AlTaCSi (11-20) surface in #160, 4.5-Å-thick slab by SevenNet-0 (machine-learned potential) => surface energy per unit area 1.85 J/m2